1. Al (Fm-3m), vacancy-mediated tungsten diffusion, on Al's site, paired with a vacancy of Al: PBEsol on r2SCAN geometries (remark: the same calculation in r2SCAN missed its lab check on differences between solutes) Q with thermal equilibrium vacancies 3.15 eV, Q at fixed vacancy concentration 2.46 eV
2. Ni2Al3 (P-3m1), Nb migration by the vacancy mechanism, on Al's site, paired with a vacancy of Al, rich limits set by the pure elements or spontaneous vacancies, ignoring other compounds: PBEsol on r2SCAN geometries (remark: the same calculation in r2SCAN missed its lab check; a structure wasn't relaxed in its final electronic state; an upper bound; diffusion in real samples may be far faster) activation energy of diffusion with equilibrium vacancies, Ni-rich 2.51 eV, activation energy of diffusion with equilibrium vacancies, Al-rich 3.55 eV
3. TiSi2 (Fddd), vacancy-mediated yttrium diffusion, on Ti's site, paired with a vacancy of Ti, axes a < b < c, rich limits set by the pure elements or spontaneous vacancies, ignoring other compounds: optB86b-vdW on r2SCAN geometries (remark: the same calculation in r2SCAN missed its lab check; an upper bound; diffusion in real samples may be far faster) activation energy of diffusion with equilibrium vacancies, Ti-rich 7.39 eV, activation energy of diffusion with equilibrium vacancies, Si-rich 5.74 eV